Computed values

hydroxyl-terminated α-Al₂O₃(0001) at a bridging OH coverage of 15.3 nm⁻², surface Al atom (bonded to 5 O; 1.4 Å below the adsorbate-free surface's top heavy atom) beside the adsorbed product of the step O-H* + WF6 → O-WF5* + HF, adsorbed at a surface density of 0.73 × 10¹⁴ per cm² by r²SCAN+rVV10 (remark: the product may have lower forms) => shortest bond length Al-O 1.80 Å, longest bond length Al-O 1.89 Å